Calculated properties

Within DFT-r2SCAN, the recoil ejection of F from the surface of initially clean asymmetric-dimer Ge(100)-p(2×2) with F added to a coverage of 12.5 × 10¹⁴ atoms/cm² (primary knock-on atom F in the topmost position, 1 F–Ge bond to the slab, directed along the normal toward vacuum, 1.28 nm² cell, 0 K) is found to have a length of its F-Ge bond to the surface (before the kick) of 1.73 Å and a Bader charge of the kicked F (before the kick) of -0.63 e.